At the r2SCAN ΔSCF on r2SCAN+rVV10 geometries level, a C atom (in C3H9NSi; bonded to 3 H and N; one of 2 alike) of the adsorbed product of the step O-SiMe2(NMe2)* + H → O-SiMe(NMe2)* + CH4 (earlier: SiMe2(NMe2)2 binds at O-H and loses NMe2 as HNMe2) on α-cristobalite SiO2(101) with 4.9 single silanols per nm² (coverage 0.61 per nm²) (remark: not checked against measurements; the product may have lower forms) shows a C 1s CLS (ref.: C bonded to 3 H and 1 N in BDMADMS gas) of 0.21 eV, an initial-state contribution to the C 1s core-level shift relative to C bonded to 3 H and N in gas-phase SiMe2(NMe2)2 of 0.83 eV and a C 1s ΔE<sub>B</sub>, final-state part (ref. C bonded to 3 H and 1 N in SiMe2(NMe2)2 gas) of -0.62 eV.